Calculated properties

When CrB4 [Immm] (-0.8% uniaxial strain along [100]) is calculated with DFT-r2SCAN, the longest distance from B to its first shell of neighbours is 1.853 Å and the mean transverse strain is 0.110 %. When 4H-SiC (pressurized to 2.5 GPa) is calculated with DFT-HSE06, the calculated smallest direct gap is 4.451 eV. In experiments on SiC (3C, F-43m) at ambient pressure, the smallest direct gap is 6.0 eV (298 K). When Hf4GeC2S [P-6m2] is calculated with DFT-PBEsol, the elastic constant C33 is 319.8 GPa, the elastic constant C44 is 143.0 GPa, the Poisson's ratio (Hill average) is 0.221, the longitudinal speed of sound in a polycrystal is 5.351 km/s, the transverse speed of sound in a polycrystal is 3.201 km/s and the elastic Debye temperature is 427.5 K. We ran DFT (LDA) on LiFeF6 [R-3] and found that its shear modulus (Hill average) is 25.60 GPa, its Young's modulus (Hill average) is 64.03 GPa, its elastic constant C11 is 71.71 GPa, its elastic constant C12 is 19.40 GPa, its elastic constant C13 is 30.57 GPa and its elastic constant C33 is 85.07 GPa. We ran DFT-r2SCAN on LaYV2O8 [I-4m2] and found that its transverse speed of sound in a polycrystal is 3.086 km/s and its elastic Debye temperature is 425.9 K. When CoNi2In2 [P3m1] is calculated with DFT-r2SCAN (remark: doubtful), the elastic constant C44 is 50.81 GPa, the Poisson's ratio (Hill average) is 0.392, the longitudinal speed of sound in a polycrystal is 4.207 km/s, the transverse speed of sound in a polycrystal is 1.772 km/s and the elastic Debye temperature is 237.9 K. We ran PET-MAD-S 1.6 (machine-learned potential) on Fr2Na3I5 [C2/m] and found that its shear modulus (Hill average) is 5.97 GPa, its Young's modulus (Hill average) is 15.59 GPa, its Poisson's ratio (Hill average) is 0.305, its longitudinal speed of sound in a polycrystal is 2.231 km/s, its transverse speed of sound in a polycrystal is 1.182 km/s and its elastic Debye temperature is 110.9 K. When Au2Ge2BiSb [Pm] is calculated with DFT-HSE06 (remark: doubtful: it relaxed to a cell whose proportions differ from the given one's by over 8%), the volume is 22.7 Å³/atom. We ran TPSS on LaInAl2N4 [I-4] (on the lattice of YInAl2N4) and found that its calculated band gap is 1.12 eV. When BaSrCuO2Se [I4/mmm] ((001)-plane biaxial strain: +1.5%) is calculated with DFT-HSE06, the density of states within about 0.4 eV of the Fermi level is 0.261 states/eV per atom, the energy relative to the unstrained cell is 5.369 meV/atom and the mean in-plane stress, positive in tension is 2.906 GPa. When NbIrPb [F-43m] is calculated with DFT-HSE06, the energy of formation is -0.35 eV/atom. We ran DFT-PBEsol on Rb2AuCuTe2 [C2/m] and found that its bulk modulus is 14 GPa. When GaSbSeTe2 [C2/m] is calculated with r2SCAN+D3(BJ), the density is 5.629 g/cm³, the mean distance to the nearest neighbour is 2.580 Å, the lattice constant a is 21.68 Å, the lattice constant b is 4.185 Å, the lattice constant c is 6.841 Å and the β of the conventional cell is 92.21 °. We ran PET-OMAD-S (machine-learned potential) on AgPd3Al3 [Imm2] and found that its shear modulus (Hill average) is 35.92 GPa, its Young's modulus (Hill average) is 98.70 GPa, its highest zone-centre vibration of the computed cell is 332.9 cm⁻¹, its energy of mixing from Ag4Al3 and Pd4Al3 in the Immm structure is -43.33 meV/atom, its Poisson's ratio (Hill average) is 0.374 and its longitudinal speed of sound in a polycrystal is 4.689 km/s. We ran DFT-PBEsol on Ga4PN3 [Cm] and found that its shear modulus (Hill average) is 77.97 GPa, its Young's modulus (Hill average) is 197.7 GPa, its highest zone-centre vibration of the computed cell is 584.1 cm⁻¹, its energy of mixing from GaN and GaP in the P63mc structure is 215.0 meV/atom, its Poisson's ratio (Hill average) is 0.268 and its Vickers hardness (empirical estimate) is 11.77 GPa. We ran DFT-HSE06 on MoNi [P21/m] (remark: without LO-TO splitting) and found that its top optical phonon is 279 cm-1.